| Compound | Symmetry | System | Theory | Remark | Result |
|---|---|---|---|---|---|
| Ga2O2ClBr | Pmm2 | - | rev-vdW-DF2 | doubtful | directionally averaged hole effective mass (harmonic mean) 1.313 m0 |
| LaCuCoP2 | I-4m2 | - | HSE06 hybrid DFT | - | calculated E<sub>g</sub> 0.00 eV |
| V<sub>3</sub>Co | Pm-3n | [110] axis strained by +3%, remaining dimensions unchanged | HSE06 hybrid DFT | - | strain-induced change in total energy 12.80 meV/atom; uniaxial normal stress (compression negative) 11.12 GPa |
| MnZn<sub>2</sub>InN | P4/mmm | - | MACE-MPA-0 (machine-learned potential) | - | mean atomic volume 14.9 Å³ per atom |
| W<sub>2</sub>Ir<sub>3</sub>Pt<sub>3</sub> | P-6m2 | - | DFT (PBEsol) | - | mean atomic volume 14.7 Å³ per atom |
| LuNi<sub>3</sub>Si<sub>2</sub> | P6/mmm | +1.5% isotropic strain within the (0001) plane | r2SCAN meta-GGA | - | D(E) averaged from about 0.2 eV below to about 0.2 eV above E<sub>F</sub> 0.576 states/eV per atom; strain-induced change in total energy 5.269 meV/atom; mean in-plane stress (negative in compression) 4.071 GPa |
| TiCoGe | P6<sub>3</sub>mc | - | MACE-MPA-0 (machine-learned potential) | - | ΔH<sub>f</sub> -0.61 eV per atom |
| PbSi4O9 | C2 | - | MACE-MPA-0 (machine-learned potential) | - | Hill-averaged shear modulus G<sub>H</sub> 72.69 GPa; VRH-averaged elastic modulus E 185.3 GPa; Poisson's ratio (Voigt–Reuss–Hill average) 0.275; longitudinal sound speed in the polycrystalline material 6.988 km s⁻¹; S-wave velocity of the polycrystalline material 3.894 km s⁻¹; Debye temperature (elastic) 572.4 K |
| LiNbO3-type MgTiO<sub>3</sub> | - | under biaxial strain of +2% in the (0001) plane, other dimensions fixed | AM05 | - | directionally averaged hole effective mass (harmonic mean) 2.158 m0 |
| ordered Rb<sub>0.5</sub>K<sub>0.5</sub>LiCdTe<sub>2</sub> | C222 | - | DFT (PBEsol) | - | B<sub>0</sub> 21 GPa |
| Cs<sub>4</sub>RbAuO<sub>2</sub>Te | P4/mmm | lattice fixed to that of Cs<sub>4</sub>RbAuO<sub>2</sub>Se | r2SCAN meta-GGA | - | B<sub>0</sub> 24 GPa |
| HfZr3O8 | I-42m | -0.75% biaxial strain in the (100) plane | HSE06 hybrid DFT | - | reflectivity at 589 nm 13.79 %; n at 589 nm 2.182; k (589 nm) 0.000; n at 193 nm 2.987 |